{"compound": "TlZnSbBr6", "space_group": "P312", "system": "on the lattice of TlCdSbBr6", "method": "GGA-PBEsol", "average distance from each atom to its closest neighbor [Å]": 2.731, "average Zn-site bond length (6 nearest neighbors) [Å]": 2.631}
{"compound": "Zn₅In₂S₈", "space_group": "No. 119", "system": "+1.6% uniaxial strain along [110], other dimensions held", "method": "HSE", "average distance from each atom to its closest neighbor [Å]": 2.353, "shortest bond length from S to its first coordination sphere [Å]": 2.319, "longest S–neighbour distance in the first coordination sphere [Å]": 2.519}
{"compound": "Ga₄Al₂As₃Sb₃", "space_group": "No. 156", "system": "+3% biaxial strain in the (0001) plane, other dimensions held", "method": "r²SCAN", "average distance from each atom to its closest neighbor [Å]": 2.559, "shortest bond length from Ga to its first coordination sphere [Å]": 2.471, "longest Ga–neighbour distance in the first coordination sphere [Å]": 2.681}
{"compound": "LaCu₂Ga₂", "space_group": "No. 129", "system": "on the lattice of LaIr2Ga2", "method": "r²SCAN", "average distance from each atom to its closest neighbor [Å]": 2.665, "average first-shell bond length around the Cu site [Å]": 2.512}
{"compound": "CoCu₂Al₃", "space_group": "No. 164", "system": "on the lattice of PtCu2Al3", "method": "r²SCAN", "average distance from each atom to its closest neighbor [Å]": 2.518, "average Co-site bond length (8 nearest neighbors) [Å]": 2.584}
{"compound": "FePd₄", "space_group": "No. 87", "system": "spins 120° spiral", "method": "GGA-PBEsol", "average distance from each atom to its closest neighbor [Å]": 2.694}
{"compound": "Ta₃Cr₅", "space_group": "No. 123", "system": "on the lattice of V3Cr5", "method": "r²SCAN", "average distance from each atom to its closest neighbor [Å]": 2.447, "average Ta-site bond length (8 nearest neighbors) [Å]": 2.530}
{"compound": "Ni3Se2", "space_group": "Cmcm", "system": "on the lattice of Ni3Te2", "method": "r²SCAN", "average distance from each atom to its closest neighbor [Å]": 2.537, "average first-shell bond length around the Se site [Å]": 2.619}
{"compound": "Hf₂FeCd", "space_group": "No. 123", "method": "GGA-PBEsol", "remark": "doubtful", "average distance from each atom to its closest neighbor [Å]": 2.758, "a-axis lattice constant [Å]": 3.047, "c-axis length [Å]": 7.622, "average Cd-site bond length (12 nearest neighbors) [Å]": 3.091}
{"compound": "MgCdZnPbS₄", "space_group": "No. 82", "system": "on the lattice of MgCdZnHgS4", "method": "HSE", "average distance from each atom to its closest neighbor [Å]": 2.396, "average Pb-site bond length (4 nearest neighbors) [Å]": 2.758}
{"compound": "Sc₃Pd₂Cu", "space_group": "No. 164", "system": "on the lattice of Sc3Au2Cu", "method": "r²SCAN", "average distance from each atom to its closest neighbor [Å]": 2.888, "average first-shell bond length around the Pd site [Å]": 3.019}
{"compound": "SrPbHfNbO6", "space_group": "P4/nmm", "system": "on the lattice of BaPbHfNbO6", "method": "r²SCAN", "average distance from each atom to its closest neighbor [Å]": 2.205, "average Sr-site bond length (12 nearest neighbors) [Å]": 2.881}